Calculated properties

| Compound | Symmetry | Case | Method | Lowest zone-center optical phonon frequency (negative if imaginary) [cm-1] |
|---|---|---|---|---|
| BeAg2GeTe3Se | No. 1 | +3% equibiaxial strain in (001), other strain components zero | PBEsol | 33.28 |